DFT results

formula  space group  theory  V/N [Å^3/atom]
Mo3As2Te2  R3m  r2SCAN+rVV10  20.1
SrZnOTe  P63mc  DFT (r2SCAN)  23.5